Computed values

At the r²SCAN level, N on O's site near the interface of amorphous Al2O3 on amorphous InGa3Zn2O8 (6.3 Å into the amorphous InGa3Zn2O8 from interface 1, at a site bonded to 1 Ga + 2 In + 1 Zn) (remark: one site in one model; shallow levels aren't counted; includes a wider rearrangement of the stack; a lower state of another sort isn't counted; a more oxidized form may be more stable) shows a stable charge state at the VBM of amorphous InGa3Zn2O8 of 5 e and an equilibrium defect charge in the n-type limit, EF = EC of amorphous InGa3Zn2O8 of -1 e. At the r²SCAN level, interstitial O near the interface of amorphous HfO2 on amorphous InGa3Zn2O8 (0.3 Å into the amorphous InGa3Zn2O8 from interface 1, bonded to 1 O + 2 Zn at charge +1, bonded to 2 Hf + 2 Zn at charge -2) (remark: one site in one model; shallow levels aren't counted; includes a wider rearrangement of the stack) shows a stable charge state at the VBM of amorphous InGa3Zn2O8 of 1 e and an equilibrium defect charge in the n-type limit, EF = EC of amorphous InGa3Zn2O8 of -2 e.